Computed values

- a-InGaZnO (In:Ga:Zn = 5:1:3), O atom (neighbours Ga at 1.84 Å (which has 4 O), Zn at 1.96 Å (4 O), In at 2.01 Å (5 O); 2.9 Å from the defect) at an O vacancy holding one H (charge +1; as H on metal; the missing O was bonded to 2 In and 2 Zn; nearest metals Zn at 1.7 Å, In at 2.5 Å, In at 2.7 Å, Zn at 2.8 Å and Ga at 3.1 Å): HSE06 ΔSCF on r2SCAN geometries (remark: not checked against measurements; a learned potential made the glass; includes a lasting rearrangement of the glass; without the cell's charged background, about 0.2 eV higher per unit of positive charge) ΔBE(O 1s) relative to the O mean in the defect-free film -0.05 eV
- α-cristobalite SiO2(101) with 4.9 single silanols per nm², after adsorbing 3.7 HF per nm², 1.63 nm² cell: r2SCAN+rVV10 Bader charge state (average net charge) of newly added H attached to 1 O 0.63 e, mean length of the H-O bonds formed by added H with O coordination number 1 0.975 angstrom